Simulation summary

DFT (PBEsol) gives monoclinic RhCuO2 (C2/m) a bulk modulus of 187 GPa.

SevenNet-l3i5 (machine-learned potential) gives triclinic Al5Ag (P-1) a bulk modulus of 65 GPa.

MACE-MPA-0+D3(BJ) (machine-learned potential) predicts that monoclinic SrH2PbO2Br2 (Cm) has a bulk modulus of 31 GPa.

DFT (PBEsol) predicts that rhombohedral Sc3RhS6 (R-3) has a bulk modulus of 74 GPa.

DFT (PBEsol) gives tetragonal V2TiSi2 (P4/mbm) a bulk modulus of 186 GPa.

MACE-MPA-0 (machine-learned potential) gives monoclinic CaGeAs2O8 (C2/m) a bulk modulus of 66 GPa.

DFT (PBEsol) predicts that tetragonal InRu3Ti4 (P4/mmm) has a bulk modulus of 195 GPa.

hybrid DFT (HSE06) predicts that trigonal Zn2Ni2Ge (P-3m1) has a bulk modulus of 130 GPa.

DFT (PBEsol) predicts that tetragonal ordered Ga0.25Al0.75N (I-42m) has a bulk modulus of 198 GPa.

DFT (r2SCAN) gives Sr2YAlAg2Se6 (Cm) a bulk modulus of 56 GPa.

hybrid DFT (HSE06) predicts that RbCs3KF5 (Cm) has a bulk modulus of 24 GPa.

DFT (PBEsol) gives rhombohedral AlYLu2O6 (R-3) a bulk modulus of 144 GPa.

DFT (PBEsol) gives tetragonal ZnPdYSi2 (I-4m2) a bulk modulus of 128 GPa.

PET-MAD-S 1.6 (machine-learned potential) gives Zr2Ti4CuAgN2 (I4/mmm) a bulk modulus of 152 GPa.

DFT (PBEsol) gives trigonal MoHfVC3 (P-3m1) a bulk modulus of 307 GPa.

DFT (PBEsol) gives monoclinic Ca2SrBaS8 (P2) a bulk modulus of 45 GPa.

PET-MAD-S 1.6 (machine-learned potential) predicts that monoclinic SnCdLi2SeSTe2 (Cm) has a bulk modulus of 31 GPa.

DFT (PBEsol) predicts that trigonal MoTaSiC3 (P3m1) has a bulk modulus of 224 GPa.

PET-MAD-S 1.6 (machine-learned potential) gives monoclinic LiLaCaS3 (C2/m) a bulk modulus of 43 GPa.

DFT (r2SCAN) predicts that Heusler SnRu2Zr has a bulk modulus of 209 GPa.

DFT (PBEsol) gives tetragonal AuRu2Ca3 (P4/mmm) a bulk modulus of 47 GPa.

hybrid DFT (HSE06) gives rhombohedral PtRaBr6 (R-3m) a bulk modulus of 10 GPa.

DFT (PBEsol) gives tetragonal SnCuNi2 (I-4m2) a bulk modulus of 171 GPa.

MACE-MPA-0 (machine-learned potential) predicts that monoclinic Cd2ZnPd3Mg3Ba3 (Cm) has a bulk modulus of 31 GPa.

GFN1-xTB (tight binding) predicts that trigonal TaSi4C5 (P3m1) (remark: doubtful: the cell is unstable against strain in DFT) has a bulk modulus of 184 GPa.

DFT (r2SCAN) gives Pt4S3O (I-42m) a bulk modulus of 153 GPa.

DFT (PBEsol) gives orthorhombic VHf2N3 (Immm) a bulk modulus of 265 GPa.

DFT (PBEsol) gives K3AuI2 (I4/mmm) a bulk modulus of 12 GPa.

DFT (LDA) gives trigonal Sn2In3 (P-3m1) a bulk modulus of 48 GPa.

SevenNet-0 (machine-learned potential) gives monoclinic W2NbCN2 (Cm) a bulk modulus of 331 GPa.

DFT (PBEsol) predicts that hexagonal Pd5Ni (P-62m) has a bulk modulus of 202 GPa.

DFT (PBEsol) predicts that trigonal Cu8NiCo3 (P-3m1) has a bulk modulus of 189 GPa.